Calculated properties

formula, symmetry, system, functional, formation energy [eV/atom]
MgSn₃O₄, I4mm, "nanosheet, 1-layer", rev-vdW-DF2, -1.61